{"formula": "AgAu2Sn4", "sg": "C2/m", "xc": "r2SCAN", "rigidity modulus [GPa]": 17.1, "E [GPa]": 47.0, "Poisson's ratio σ": 0.37, "crystal density [g/cm3]": 9.57, "bulk modulus (K) [GPa]": 61.3, "universal anisotropy factor AU": 3.4}